Calculated properties

HSE06 run on Cs2SnCl5I (I4mm) finished: computed lowest direct bandgap = 2.936 eV, hole effective mass (harmonic mean over directions) = 1.268 mₑ, Voigt–Reuss–Hill shear modulus = 4.61 GPa, VRH Young's modulus = 11.69 GPa, second-order elastic constant C11 = 15.67 GPa, second-order elastic constant C12 = 4.71 GPa
r2SCAN50+SOC run on Li7TaO6 (R3) finished: computed lowest direct bandgap = 9.720 eV